First-principles data

In-Ga-O in the amorphous phase (In:Ga at. ratio 3:1), In atom (bonded to 6 O at 2.12 to 2.52 Å), defect-free, quenched sample 5 by HSE06 on r2SCAN geometries (remark: such values missed their lab check, which had only other elements; a learned potential made the glass) => indium-115 quadrupolar coupling C_Q 286 MHz
Re_4/ML-WS₂ (ML = monolayer), lowest form found, unreacted with the surface by HSE06+D3(BJ)//r2SCAN+rVV10 (remark: the same calculation in r2SCAN+rVV10 missed its lab check; the intact adatom is only metastable; rests on an intact structure that is metastable against reacting with the surface) => energy per atom to break the cluster up completely into isolated adatoms on the surface 2.65 eV
reaction of Si(NH₂)(NHSiH₃)₃ with H₂O₂ in water to give SiH₃(NH₂) and Si(NH₂)(OOH)(NHSiH₃)₂, undissociated molecules at 1 mol/L in pure water, no explicit solvent by LC-ωPBE-D3(BJ)/SMD//B3LYP-D4 (remark: checked against only a few measurements) => reaction Gibbs energy Δ_rG at 25 °C -14.9 kJ/mol
intermediate in the aqueous cleavage of the Si-O bond of Si(OH)2-O in the ring Si(OH)2O(SiH2O)3 (a cluster model of SiO2) by F⁻ with NH4⁺, 3 further explicit waters, etchant at 1 mol/L, its parts already together, associative path; at this point: adduct by ωB97M-V/SMD//B3LYP-D4 => bond order (Wiberg) of the Si–O linkage to the departing fragment 0.65, IAO charge on the central Si atom 1.89 e, IAO atomic charge on the departing O atom -1.02 e, WBI of the newly formed Si–F bond 0.44
monoclinic ZrO₂, complex formed by a substitutional hafnium impurity at the zirconium site and a substitutional gallium impurity at the zirconium site, charge 0, spin 1/2, about C1 symmetry, nucleus: Ga with 6 O at 1.91 to 2.17 Å, part of the defect, 2.17 Å from the atom with the most spin by PBEsol on HSE06 geometries (remark: a lower, rearranged state exists; the isotropic part lacks core polarization) => isotropic hyperfine parameter a(⁶⁹Ga) -48.5 MHz, anisotropic part (A∥ − a_iso)/2 of the ⁶⁹Ga hyperfine interaction -0.79 MHz
adsorbed CH₂CC on Si/Ti-terminated Ti₅Si₃(0001) by rev-vdW-DF2 (remark: the program warned about an electronic state) => Bader net charge Q_ads -1.69 e, adsorption-induced work function shift Δφ for a surface area of 1.44 nm² per adsorbate 0.04 eV, highest harmonic vibrational frequency of the adsorbate 3098 1/cm
tetragonal (P42/nmc) phase of ZrO₂ with cation-site Al on 6.25% of cation sites and anion-site Cl on 3.12% of anion sites, stress-free, one quasi-random Zr30Al2O62Cl2 cell by r2SCAN+rVV10 => effective number of nearest neighbors of Cl 3.4, mean bond distance of Cl to its bonded neighbours 2.514 Å
non-crystalline In–Ga–Zn oxide with [In]:[Ga]:[Zn] = 1:3:6, O atom (bonded to 2 Ga and 1 Zn; 3.97 Å from the defect) at interstitial H (charge -1; as H on metal; nearest metals Zn at 1.7 Å, Ga at 1.7 Å, Zn at 2.5 Å, Zn at 2.9 Å and Zn at 3.1 Å) by r2SCAN meta-GGA (remark: such values missed their lab check; a learned potential made the glass; usually not the lowest form at this charge) => ¹⁷O quadrupole coupling C_Q (eQV_zz/h) 4.26 MHz, EFG asymmetry parameter η 0.70
Al(C₂H₅)₃ on the Al/Ir-terminated (110) surface of IrAl at an initial Cl coverage of 6.8 atoms nm⁻², 1.02 nm² cell by rev-vdW-DF2 (remark: an adsorbed state may be short-lived; it may split as it lands) => Bader net charge Q_ads 0.52 e, adsorption-induced work function shift Δφ -0.53 eV, highest harmonic vibrational frequency of the adsorbate 3049 1/cm
O-decorated Σ3(112)/[11̄0] STGB in fcc-Ir, interstitial, 5.52 solute atoms per nm² by PBEsol + Landauer transport (remark: the same calculation in r2SCAN missed its lab check on pure metals' clean boundaries; may not be converged) => RA_doped − RA_clean 0.099 fΩ m², ASR (area-specific resistance) 0.662 fΩ m², R̄ 57.1 %, conductance per area from the Landauer formula 0.8632 ×10¹⁵ S/m²
CH₃OH* + O* → CH₃O* + OH* on Ru(0001) predosed to 9.8 O per nm², 1.02 nm² cell by harmonic transition-state theory on RPBE//rev-vdW-DF2 => log10 of the site-normalized forward rate constant in s⁻¹ at unit coverages, 200 °C 8.7, log10 of the site-normalized forward rate constant in s⁻¹ at unit coverages, 300 °C 9.4, log10 of the site-normalized forward rate constant in s⁻¹ at unit coverages, 400 °C 9.9, log10 of the reverse rate coefficient in s⁻¹ per surface site at 300 °C, for unit coverages of the reacting species 11.7
bixbyite Y₂O₃, substitutional antimony impurity at the yttrium site, on the Y site with 6 O neighbours at a mean 2.28 Å, net spin 0 μB at charge 0 and 1 μB at charge -1, in a metastable form at charge 0 by HISS (remark: one charge is never the lowest (negative U); from an extrapolated curve; such values missed their lab check) => energy released on relaxing charge state -1 from the equilibrium geometry of charge state 0 to its own 2.39 eV
Cl adsorbed as a single atom on RhAl(110) with Al/Rh termination and 4.9 AlCl units per nm² preadsorbed, 1.01 nm² cell by r2SCAN+rVV10//rev-vdW-DF2 (remark: the same calculation in rev-vdW-DF2 missed its lab check on clean surfaces; an adsorbed state may be short-lived) => adsorption energy E_ads (negative = bound) -3.41 eV, ΔE_ads relative to the clean surface (positive = weaker adsorption) 0.28 eV
O out-diffusion at the Ni-terminated δ-Ni₂Si(100) surface, axes b < a < c, 1.9 O atoms/nm², from its most stable site up to 2.15 Å deep to that on the surface by rev-vdW-DF2 (remark: not checked against measurements; a whole plane shifted sideways, so it may depend on the slab's size) => energy barrier for the entire pathway, neglecting zero-point vibrational energy 0.23 eV, zero-point vibrational energy (ZPVE) correction to the barrier height -0.03 eV, ν_0(300 °C) 9.1e+12 s⁻¹
bare monoclinic HfO2(-111), C atom (in C2F3O2; bonded to 3 F and C) of reacted CF3COOH (split into C2F3O2 (on Hf) and H (on O)), coverage 0.76 per nm² by r2SCAN+rVV10 (remark: other products may be lower) => smallest bond length d(C–F) 1.33 Å, maximum C–F bond length 1.35 Å, bond distance R(C–C) 1.55 Å, height above the topmost non-hydrogen atom of the adsorbate-free surface 2.7 Å
A-La₂O₃, substitutional antimony impurity at the lanthanum site, net spin 1 μB at charge +1 and 0 μB at charge 0 by HSE06 hybrid DFT (remark: one charge is never the lowest (negative U); the host also self-traps holes; such barriers missed their lab check, and real ones can be far lower) => classical barrier for hole capture at charge state 0 (configuration-coordinate diagram) 0.14 eV, Marcus barrier height for hole trapping at the defect with charge 0 0.08 eV
regular C-C bond with added NH near the interface of SiO2 on the polar faces of 4H-SiC (model 4), 1.1 Å into the 4H-SiC from interface 1, the Si face, (0001), of 4H-SiC against SiO2 by r2SCAN meta-GGA (remark: one site in one model; shallow levels aren't counted; a lower structure may be missing; the defect moves or rebonds away from this site; its depth differs with its charge) => thermodynamically stable charge state with E_F at the 4H-SiC valence band maximum 1 e, most stable charge state when E_F lies at the CBM of 4H-SiC 0.00 e
non-crystalline In–Ga–Zn oxide with [In]:[Ga]:[Zn] = 3:1:1, O atom (bonded to 1 In and 2 Ga at 1.81 to 2.11 Å), defect-free, quenched sample 6 by HSE06 on r2SCAN geometries (remark: such values missed their lab check; a learned potential made the glass) => ¹⁷O quadrupole coupling C_Q (eQV_zz/h) 5.72 MHz
CCHCHO adsorbed on Pt(111) by optB88-vdW//rev-vdW-DF2 (remark: the same calculation in rev-vdW-DF2 missed its lab check) => formation energy relative to CH₄(g), H₂O(g) and H₂(g) 3.67 eV
AlN(0001), with NH2 on three in four of the top Al atoms and NH3 on the rest, then modified (NH2 replaced by F: 1.0 per nm²), recoil ejection of AlF from the surface, kick along the outward normal to the group AlF as a whole, which has 3 Al-N bonds to the surface and whose Al lies 2.52 Å below the highest atom, 1.00 nm² cell at 0 K, one trajectory after a recoil of 15.69 eV, the departing fragment being the kicked atoms with any ligands that hung on them, less any that have broken away by r2SCAN molecular dynamics (remark: may be off, as the trajectory didn't conserve energy well) => kinetic energy of the leaving fragment in the normal direction, t = 90.61 fs 0.59 eV, kinetic energy of the leaving fragment in the normal direction, t = 175.72 fs 0.11 eV, kinetic energy of the leaving fragment in the normal direction, t = 211.72 fs 1.08 eV, kinetic energy of the leaving fragment in the normal direction, t = 236.56 fs 0.61 eV, kinetic energy of the leaving fragment in the normal direction, t = 265.68 fs 0.54 eV
Ga-Zn-O in the amorphous phase (Ga:Zn at. ratio 1:1), O atom (neighbours Ga at 1.85 Å (which has 4 O), Ga at 2.00 Å (6 O), Zn at 2.04 Å (4 O), Zn at 2.18 Å (3 O); 2.87 Å from the defect) at an O vacancy (charge 0; the missing O was bonded to 1 Ga and 2 Zn; nearest metals Zn at 1.4 Å, Ga at 1.7 Å, Zn at 1.9 Å, Ga at 3.1 Å and Ga at 3.4 Å), 1 eV broadening, energy scale calibrated to ZnO's measured peak by LAK with a full core hole on r2SCAN geometries (remark: not checked against measurements; a learned potential made the glass) => cross section at the 1st of 2 maxima in the O K-edge NEXAFS spectrum 1.16 Mb, O K-edge XAS peak cross-section (peak 2 of 2) 0.85 Mb
a-InGaZnO₄ model prepared by cooling at 3 K/ps, In atom (bonded to 5 O at 2.10 to 2.18 Å), defect-free, quenched sample 6 by HSE06 on r2SCAN geometries (remark: such values missed their lab check, which had only other elements; a learned potential made the glass) => indium-115 quadrupolar coupling C_Q 336 MHz
molybdenite (MoS₂) (space group No. 194), complex formed by a substitutional oxygen impurity at the sulfur site and a substitutional fluorine impurity at the sulfur site, 2H polytype, at the measured lattice, charge -1, Cs symmetry, local vibrational mode: the highest of 4 by r2SCAN meta-GGA => harmonic frequency ω 526 1/cm, harmonic vibrational frequency with ¹⁸O substituted for ¹⁶O at the defect O atom 504 1/cm
W₂C (space group No. 162), nitrogen interstitial defect, N takes a site of C and pushes that atom out, under 1 bar of N2, if no compound forms by r2SCAN+rVV10 on rescaled r2SCAN geometries (remark: not checked against measurements; the lowest interstitial has a host atom off its site, which may take a high barrier to reach; in the undisturbed crystal it would dissolve less, bind to vacancies more strongly and perhaps move faster) => log₁₀ solubility of N (N/host atomic ratio) at 100 °C -15.2, log₁₀ solubility of N (N/host atomic ratio) at 400 °C -10.4, log₁₀ solubility of N (N/host atomic ratio) at 800 °C -8.1